As-doped diamond (Fd-3m) with [As] = 2.8×10²¹ cm⁻³ (1.56 at.% on C sites), neutral dopants on a regular lattice, r2SCAN cell of the dopant-free crystal, SOC off
functional: TASK on r2SCAN geometries
remark: the same calculation in HSE06 missed its lab check
calculated band-gap change ΔE$_g$ for jellium electron doping of the pure host to the same carrier concentration: -0.019 eV
optical mass of the pristine host at the same free-electron density with compensating jellium: 0.403 mₑ
Drude plasma frequency of the pristine host with the same electron concentration and a uniform compensating background: 3.08 eV

α-Ga2O3 (R-3c) with Si on 3.12% of the Ga sites (1.3×10²¹ cm⁻³), periodic array of neutral dopants, at the undoped r2SCAN lattice, no spin-orbit coupling
functional: LAK on r2SCAN geometries
remark: the same calculation in HSE06 missed its lab check
calculated band-gap change ΔE$_g$ for jellium electron doping of the pure host to the same carrier concentration: -0.014 eV
optical mass of the pristine host at the same free-electron density with compensating jellium: 0.438 mₑ
Drude plasma frequency of the pristine host with the same electron concentration and a uniform compensating background: 2.02 eV

Si (Fd-3m) with Be on 0.781% of the Si sites (3.9×10²⁰ cm⁻³), periodic array of neutral dopants, at the undoped r2SCAN lattice, no spin-orbit coupling
functional: HSE06 on r2SCAN geometries
remark: this method missed its lab check
calculated change in E$_g$ on adding as many holes to the undoped host in jellium: -0.009 eV
optical mass of the pristine host at the same hole density with compensating jellium: 0.367 mₑ
unscreened Drude plasma frequency of the pure host with equivalent jellium-compensated hole doping: 1.71 eV

Cd-doped SiGe (F-43m, 7.3×10²⁰ cm⁻³, 3.12% of Ge sites substituted), ordered alloy supercell, periodic charge-neutral doping, pristine r2SCAN lattice constants, SOC not included
functional: r2SCAN meta-GGA
remark: the same calculation in HSE06 missed its lab check
calculated change in E$_g$ on adding as many holes to the undoped host in jellium: 0.032 eV
optical mass of the pristine host at the same hole density with compensating jellium: 0.349 mₑ
unscreened Drude plasma frequency of the pure host with equivalent jellium-compensated hole doping: 2.41 eV

Hg-doped InP (F-43m, 6.1×10²⁰ cm⁻³, 3.12% of In sites substituted), regular array of uncharged dopant atoms, r2SCAN+rVV10-optimized cell of the undoped host, spin-orbit effects omitted
functional: HSE06 on r2SCAN geometries
remark: this method missed its lab check
calculated change in E$_g$ on adding as many holes to the undoped host in jellium: -0.007 eV
absorption-edge blueshift for the pristine host with as many holes and a uniform compensating background: 0.332 eV
optical mass of the pristine host at the same hole density with compensating jellium: 0.495 mₑ
unscreened Drude plasma frequency of the pure host with equivalent jellium-compensated hole doping: 1.31 eV

ZnTe (F-43m) with I on 1.56% of the Te sites (2.8×10²⁰ cm⁻³), periodic array of neutral dopants, at the undoped r2SCAN+rVV10 lattice, no spin-orbit coupling
functional: r2SCAN meta-GGA
remark: the same calculation in HSE06 missed its lab check
calculated band-gap change ΔE$_g$ for jellium electron doping of the pure host to the same carrier concentration: -0.004 eV

S-doped InSb (F-43m, 9.0×10²⁰ cm⁻³, 6.25% of Sb sites substituted), regular array of uncharged dopant atoms, r2SCAN+rVV10-optimized cell of the undoped host, spin-orbit effects omitted
functional: r2SCAN meta-GGA
remark: the same calculation in HSE06 missed its lab check
calculated band-gap change ΔE$_g$ for jellium electron doping of the pure host to the same carrier concentration: -0.004 eV

wurtzite CdSe (P6₃mc) with an Ga-for-Cd substitution of 6.25%, 1.1×10²¹ per cm³, regular array of uncharged dopant atoms, r2SCAN+rVV10-optimized cell of the undoped host, spin-orbit effects omitted
functional: LAK on r2SCAN geometries
remark: the same calculation in HSE06 missed its lab check
calculated band-gap change ΔE$_g$ for jellium electron doping of the pure host to the same carrier concentration: -0.008 eV
increase in the optical gap ΔE$_g$,opt (undoped host, equal electron density in jellium): 1.495 eV
optical mass of the pristine host at the same free-electron density with compensating jellium: 0.472 mₑ
Drude plasma frequency of the pristine host with the same electron concentration and a uniform compensating background: 1.79 eV